Ag, (001) in-plane biaxial strain of -1%
functional: PET-OMat-S (machine-learned potential)
ΔE vs. the undeformed cell: 0.752 meV atom⁻¹
mean in-plane stress σ_∥ (positive = tensile): -0.693 GPa

B1 PbSe, -1.5% (111) biaxial strain, out-of-plane dimension fixed
functional: SCAN
ΔE vs. the undeformed cell: 5.250 meV atom⁻¹
mean in-plane stress σ_∥ (positive = tensile): -1.936 GPa

zinc-blende SiGe (F-43m), (001) in-plane biaxial strain of -0.8%
functional: PET-OMat-S (machine-learned potential)
ΔE vs. the undeformed cell: 1.371 meV atom⁻¹
mean in-plane stress σ_∥ (positive = tensile): -1.199 GPa

galena (PbS) (Fm-3m), (111) in-plane biaxial strain of +3%
functional: DFT (PBEsol)
ΔE vs. the undeformed cell: 11.23 meV atom⁻¹
mean in-plane stress σ_∥ (positive = tensile): 2.315 GPa

tetragonal SrC2 (I4/mmm), -2% uniaxial strain along [110]
functional: CHGNet 0.3.0 (machine-learned potential)
ΔE vs. the undeformed cell: 1.965 meV atom⁻¹
σ (uniaxial, tension positive): -1.792 GPa

Li3As (P63/mmc), +3% uniaxial strain along [0001], other dimensions held
functional: PBEsol+D3(BJ)
ΔE vs. the undeformed cell: 3.741 meV atom⁻¹
σ (uniaxial, tension positive): 2.977 GPa

AlBAs₂ (R3m), -2.25% (0001) biaxial strain, out-of-plane dimension fixed
functional: DFT (PBE)
ΔE vs. the undeformed cell: 12.34 meV atom⁻¹
mean in-plane stress σ_∥ (positive = tensile): -4.872 GPa

rutile SnO2 (P42/mnm), -0.8% biaxial strain in the (001) plane
functional: PET-MAD-S 1.6 (machine-learned potential)
ΔE vs. the undeformed cell: 1.549 meV atom⁻¹
mean in-plane stress σ_∥ (positive = tensile): -2.609 GPa

zinc-blende CdSe (F-43m), -0.8% biaxial strain in the (001) plane
functional: MACE-MPA-0 (machine-learned potential)
ΔE vs. the undeformed cell: 0.401 meV atom⁻¹
mean in-plane stress σ_∥ (positive = tensile): -0.265 GPa

6H-SiC, (11-20) in-plane biaxial strain of +0.8%
functional: PET-OMAD-S+D3(BJ) (machine-learned potential)
ΔE vs. the undeformed cell: 2.148 meV atom⁻¹
mean in-plane stress σ_∥ (positive = tensile): 4.186 GPa

hexagonal La₂O₃, uniaxial strain ε = -1.2% along [0001]
functional: LAK
ΔE vs. the undeformed cell: 0.875 meV atom⁻¹
σ (uniaxial, tension positive): -1.080 GPa

InN, uniaxial strain ε = +1.2% along [11-20]
functional: GFN1-xTB (tight binding)
ΔE vs. the undeformed cell: 0.669 meV atom⁻¹
σ (uniaxial, tension positive): 1.015 GPa